We ran PBEsol on HSE06 geometries on Si on La's site next to a vacancy of O in hexagonal La2O3 (P-3m1) (charge +2, spin 1/2, on the O site with 6 La at a mean 2.73 Å, about Cs symmetry, nucleus: La with 7 O at 2.35 to 2.85 Å, 3.81 Å from the atom with the most spin, mean of 2 alike) (remark: the isotropic part lacks core polarization) and found that its isotropic hyperfine constant a_iso of ¹³⁹La is 19.3 MHz and its anisotropic HF constant b of ¹³⁹La (defined by A∥ = a + 2b) is 0.19 MHz.